DFT results

According to r2SCAN, Al$_{3}$Mn (P$\bar{6}$m2) has a volume per atom of 14.9 Å³/atom.
According to r²SCAN+DMFT at 600 K with a fixed double counting, paramagnetic, Mo2Si (I4/mcm) has a band gap of the paramagnetic state from DMFT of 0.0 eV, an effective mass enhancement from dynamical mean-field theory of 1.10, a Sommerfeld coefficient γ per formula unit from DMFT of 5.5 mJ/(mol K²), a largest DMFT instantaneous on-site magnetic moment (z component) of 1.75 Bohr magnetons and a DMFT long-time local moment along one axis in the paramagnetic state, maximum over sites of 0.10 Bohr magnetons.
According to r2SCAN, the (130) surface of blossite (V$_{2}$Cu$_{2}$O$_{7}$) (remark: perhaps lowered by a distortion) has an E$_{surf}$ of 0.57 J/m^2.
At the r2SCAN level, cubic PbZrO3 (Pm-3m) shows a net magnetic moment μ of 0.00 μB per atom.
At the G0W0 with the Wannier-Mott model (from r²SCAN) level, InSiTe$_{3}$ (P$\bar{3}$1m) shows a lowest zero-momentum exciton energy E$_{X}$ (G0W0/BSE) of 1.31 eV.
According to PBEsol+DMFT at 600 K with a fixed double counting, AlW (P4/nmm) has a proportion of states on the magnetic ions at the poorer edge of the DMFT band gap, defined as 0 if the gap is absent or set by a broad band of 0.00 %.
According to r2SCAN, MgBaO$_{2}$ (P3$_{1}$21) has a shear modulus of elasticity of 43 GPa and an E of 110 GPa.
According to G0W0 from r²SCAN, SrTe$_{2}$ (I4/mcm) has a theoretical minimum direct gap minus fundamental gap from G0W0, excluding exciton binding of 1.08 eV.
At the r2SCAN level, Fe3NiP2 (P-62m) shows a theoretical band gap of 0.00 eV.
At the r2SCAN level, Ni$_{4}$BiO$_{8}$ (R$\bar{3}$m) shows a volume per atom of 12.2 Å³/atom.
At the r²SCAN+rVV10 level, ordered GaSn$_{0.5}$Ge$_{0.5}$Se$_{3}$(111) (Fdd2) (remark: perhaps lowered by a distortion) shows an E$_{surf}$ of 0.41 J/m^2.
At the r2SCAN level, NiPdSi2 (Pmc21) shows a volume per atom of 13.3 Å³/atom.
According to PBEsol+DMFT at 600 K, CoRa$_{2}$Si$_{2}$O$_{7}$ (C2/c) has a magnetic-ion share of the DOS at whichever edge of that gap has the smaller share of 46 %.
According to HSEsol, Y2MnFeO6 (P21/c) (remark: the magnetic order is undecided) has a largest local moment of 3.90 Bohr magnetons, a magnetisation μ$_{0M}$ of 0.11 T and a lowest energy among non-FM spin configurations, referenced to FM of -88 meV per magnetic atom.
According to r²SCAN+U, Co3TeO6 (C2/c) (remark: not an altermagnet) has a spin polarisation of the current along its most favourable direction of 0.00 %, a maximal altermagnetic spin-splitting energy of 0.00 eV and a mean altermagnetic band splitting of 0.000 eV.
At the r2SCAN level, Ga$_{6}$Cr$_{2}$Hf$_{3}$ (Pmmn) shows a mass per unit volume of 9.58 g/cm3, an E$_{hull}$ (compound itself excluded from the hull) of 2 meV per atom, a cohesive energy of 4.33 eV/atom and a Fermi-level density of states of 0.49 per eV per atom.